First-principles data

* orthorhombic CdTiO3 (Pmc21, orthorhombic): GGA-PBEsol relative total energy (Pna21 phase taken as zero) 0.13 meV per atom
* MgZnO2 (R-3m): rigid-ion Morse (force field) relative total energy (Pna21 phase taken as zero) -94.11 meV per atom